| Crystal | Space group | System | Functional | Remark | Result | experiment |
|---|---|---|---|---|---|---|
| Cd4ZnS5 | I-4m2 | (001) biaxial strain, ε = -1.6% | r2SCAN | doubtful | extinction coefficient at 589 nm 0.240 | - |
| 4H-Ge | P63/mmc | +4.5% shear strain between [11-20] and [1-100] | TPSS | - | extinction coefficient at 589 nm 2.010; refractive index at 193 nm 0.793; extinction coefficient at 193 nm 2.559 | unstrained Ge (Fd-3m): refractive index 4 (rounded) |
| Ag2HfWO6 | R3 | - | r2SCAN | - | extinction coefficient at 589 nm 0.000; refractive index at 193 nm 1.949 | - |
| Ga4AlP2As3 | Imm2 | +1.2% biaxial strain in the (010) plane | PBEsol | doubtful | extinction coefficient at 589 nm 0.525 | - |
| Ca2CdCuO4 | Cmmm | - | r2SCAN | doubtful: two programs disagree under PBEsol | extinction coefficient at 589 nm 1.142 | - |
| Tl4CdHgSi2Te8 | P-42m | - | GW (G0W0@r2SCAN) | doubtful | extinction coefficient at 589 nm 0.623 | - |
| HfNbGe2 | P-6m2 | pressure: 5 GPa | PBEsol | doubtful | extinction coefficient at 589 nm 2.038 | - |
| As4Se2S3 | C2/c | - | HSE06+D3(BJ) | doubtful | extinction coefficient at 589 nm 0.189 | - |